First-principles data

Interstitial H in TiSi2O6 (C2/c) was studied in HSE06 hybrid DFT, where its transition level above valence band (+1/0) equals 3.86 eV and its transition level below conduction band (+1/0) equals 1.35 eV. The (130) surface plane of LaIr4B4 (P42/n) (B termination above B and Ir) was studied in r2SCAN meta-GGA, where its outer atoms move out from slab middle (B) equals -0.30 Å. Fe on Sb's site in Ba2GeSb4S10 (P42/mbc) (site 8h at 0.04 0.84 0) was studied in r2SCAN+rVV10 with HSE06 band edges, where its transition level above valence band (+1/0) equals 0.02 eV, its transition level below conduction band (+1/0) equals 1.84 eV, its transition level above valence band (0/-1) equals 1.03 eV, its transition level below conduction band (0/-1) equals 0.82 eV, its transition level above valence band (-1/-3) equals 1.50 eV and its transition level below conduction band (-1/-3) equals 0.36 eV. Within r2SCAN meta-GGA, the (001) surface plane of Sr2CuFeO3S (P4/nmm) (O termination above Sr) is found to have a surface energy of 0.75 J/m². Within r2SCAN meta-GGA, the (001) surface plane of BeS (P42/mnm) (BeS termination above BeS) is found to have an outer atoms move out from slab middle (Be) of -0.35 Å and an outer atoms move out from slab middle (S) of 0.08 Å. The (01-12) surface of Sc2TeSe (R3m) (ending in Te over Sc and, on the other side, ending in Sc over Se, Sc and Te) was studied in r2SCAN meta-GGA, where its mean surface energy equals 0.72 J/m² and its mean tensile surface stress averaged over directions equals 0.4 N/m. The (110) surface of PtIn2 (Fm-3m) (ending in PtIn2 over PtIn2) was studied in r2SCAN meta-GGA, where its tensile surface stress averaged over directions equals 1.2 N/m. Within HSE06 hybrid DFT, Mg on Hf's site next to Mg on Hf's site in monoclinic HfO2 (P21/c) (remark: the host may rearrange around Mg_Hf–Mg_Hf(0)) is found to have a binding energy (positive if they attract) (Mg_Hf(0) + Mg_Hf(0) → Mg_Hf–Mg_Hf(0)) of 0.76 eV.